At the PBEsol level, MgCd2ZnSe4 in P3m1 shows an incompressibility of 53 GPa. According to MACE-MPA-0 (machine-learned potential), orthorhombic KLi2Sb in Pmmn, orthorhombic has an incompressibility of 18 GPa. At the PBEsol level, orthorhombic BaCa2MgSe4 in Cmcm, orthorhombic shows an incompressibility of 44 GPa. According to EAM (force field), Pt2PdNi5 in R3m has an incompressibility of 175 GPa.